Li₃Sb [Fm-3m, No. 225], neutral V_Sb, 64-atom cell, Li-rich growth conditions / r2SCAN+D3(BJ) (remark: doubtful: it includes the strain energy of another functional's geometry) / defect formation energy 1.14 eV
Al₃GaB₂N₆ [Cm, No. 8], neutral V_Al (site 2 of 3), 36-atom supercell, referenced to the pure elements / PBE / defect formation energy 7.48 eV
β-TiCl3 [P63/mcm], neutral Ti vacancy, 24-atom cell, Ti-rich / PBEsol (remark: doubtful: it includes the strain energy of another functional's geometry) / defect formation energy 2.56 eV
AlGaP₂ [P-4m2, No. 115], neutral Pᵢ, 32-atom supercell, referenced to the pure elements / PBE (remark: doubtful: it includes the strain energy of another functional's geometry) / defect formation energy 3.63 eV
Al₄NiRhRu₂ [Pmm2, No. 25], neutral V_Al (next to 6 Al, 2 Rh and 6 Ru), 32-atom supercell, referenced to the pure elements / MACE-MPA-0 (machine-learned potential) / defect formation energy 3.66 eV
NbWSi4 [C2/m], neutral Si vacancy (next to 2 Nb, 5 Si and 3 W), 36-atom cell, from the pure elements / optB88-vdW (remark: doubtful: it includes the strain energy of another functional's geometry) / defect formation energy 2.42 eV
TiZrPb₂O₆ [Pm, No. 6], neutral Tiᵢ, 30-atom supercell, referenced to the pure elements / PBE (remark: doubtful: it includes the strain energy of another functional's geometry) / defect formation energy 2.24 eV
3C-SiC, neutral Hᵢ, 54-atom cell, C-rich growth conditions / AM05 (remark: doubtful: it includes the strain energy of another functional's geometry) / defect formation energy 2.35 eV
ZrHfBa₂O₆ [P4/mmm, No. 123], neutral V_O (next to 2 Hf), 30-atom supercell, referenced to the pure elements / WC (remark: doubtful: it includes the strain energy of another functional's geometry) / defect formation energy 7.14 eV
Ge3Si [P3m1], neutral Ge-on-Si antisite (site 2 of 2), 32-atom cell, Si-rich / PBE (remark: doubtful: it includes the strain energy of another functional's geometry) / defect formation energy -0.06 eV
Zr₃S₄Se₂, neutral V_Se in a sheet, 27-atom supercell, referenced to the pure elements / PBEsol (remark: doubtful) / defect formation energy 2.52 eV
Ti₃WSi₃Ge [Pm, No. 6], neutral V_Ti (next to 2 Ge, 4 Si and 6 Ti), 32-atom supercell, referenced to the pure elements / PBE / defect formation energy 2.62 eV
NiLa₂Si₃ [P-6m2, No. 187], neutral Laᵢ, 24-atom supercell, referenced to the pure elements / PET-OMat-S (machine-learned potential) / defect formation energy 3.65 eV
rhombohedral Sb [R-3m], neutral H interstitial, 32-atom cell, from the pure elements / PBE (remark: doubtful: it includes the strain energy of another functional's geometry) / defect formation energy 1.25 eV
MoW2N3 [R32], neutral N vacancy, 24-atom cell, from the pure elements / r²SCAN / defect formation energy -0.03 eV
Mg2TiGeO6 [R3], neutral Ti-on-Ge antisite, 40-atom cell, from the pure elements / LDA (remark: doubtful: it includes the strain energy of another functional's geometry) / defect formation energy -4.50 eV
Mg2GeSiN4 [Pc], neutral Ge-on-Si antisite, 32-atom cell, from the pure elements / PBE / defect formation energy 2.37 eV
gray As [R-3m], neutral As vacancy, 32-atom cell, from the pure elements / MACE-MPA-0+D3(BJ) (machine-learned potential) (remark: doubtful: it relaxed to a cell whose proportions differ from the given one's by over 8%) / defect formation energy 1.43 eV
MoW₃Te₈ [Pmm2, No. 25], neutral Mo_W (site 2 of 3), 24-atom supercell, referenced to the pure elements / rev-vdW-DF2 / defect formation energy -0.62 eV
ReKO₄ [C2/c, No. 15], neutral V_O, 24-atom supercell, referenced to the pure elements / SevenNet-0 (machine-learned potential) / defect formation energy 4.26 eV
SnSSe [P3m1, No. 156], neutral V_Sn (next to 6 Se), 24-atom supercell, referenced to the pure elements / PBE+D3(BJ) / defect formation energy 2.92 eV
Li₃SbTe₄ [P-43m, No. 215], neutral Te_Sb, 32-atom supercell, referenced to the pure elements / PBE+D3(BJ) (remark: doubtful: it includes the strain energy of another functional's geometry) / defect formation energy 1.10 eV
SnMgNa₂ [P6₃/mmc, No. 194], neutral V_Mg, (0001) biaxial strain ε = +1.5%, 32-atom cell, relative to the pure elements / revPBE (remark: doubtful: it includes the strain energy of another functional's geometry) / defect formation energy 0.84 eV
CdZnSn2O6 [R3], neutral O vacancy (4-fold site), 40-atom cell, from the pure elements / PBEsol / defect formation energy 3.42 eV
WSe2, neutral W-on-Se antisite in a sheet, 36-atom cell, Se-rich / PET-OMat-S (machine-learned potential) / defect formation energy 7.23 eV
Li₂S [Immm, No. 71], neutral V_Li, +3.6% biaxial (110) strain, 24-atom supercell, Li-rich conditions / PET-OMat-S+D3(BJ) (machine-learned potential) / defect formation energy 3.28 eV
Al₂GaInN₄ [P-42m, No. 111], neutral Ga_In, 32-atom supercell, referenced to the pure elements / SevenNet-0 (machine-learned potential) / defect formation energy -1.55 eV
Ge₃Si₃N₈ [C2, No. 5], neutral V_N (site 3 of 4), 28-atom supercell, referenced to the pure elements / PBEsol (remark: doubtful) / defect formation energy 4.18 eV
Mo₂S₃Se [P3m1, No. 156], neutral Oᵢ, 24-atom supercell, referenced to the pure elements / PBE+D3(BJ) / defect formation energy 1.53 eV
W₇TaN₈ [Pm, No. 6], neutral V_N (site 8 of 8), 32-atom supercell, referenced to the pure elements / r2SCAN+D3(BJ)-ATM+SOC (remark: doubtful: it includes the strain energy of another functional's geometry) / defect formation energy 0.62 eV
Cd₅Se₂Te₃ [Cm, No. 8], neutral Se_Te (site 2 of 3), 30-atom supercell, referenced to the pure elements / PET-OMat-S (machine-learned potential) / defect formation energy -0.29 eV
GaAlIn₄P₄As₂ [P2, No. 3], neutral Ga_In (site 1 of 2), 24-atom supercell, referenced to the pure elements / PBE (remark: doubtful: it includes the strain energy of another functional's geometry) / defect formation energy -0.48 eV